Simulation summary

Formula  Space group  Case  Functional  Remark  Classical electron-capture energy barrier from the crossing of the configuration-coordinate curves, initial charge -1 [eV]  Marcus barrier for conduction-band electron capture by the -1 charge state [eV]
4H-SiC  P63mc  Sc on Si's site next to vanadium (V, which isn't a vacancy) on Si's site, on the quasi-cubic site of Si and the quasi-cubic site of Si, net spin 1 μB at charge -1 and 2 μB at charge -2  DFT-r2SCAN  the pair isn't bound at some charges; such barriers missed their lab check, and real ones can be far lower  0.04  0.04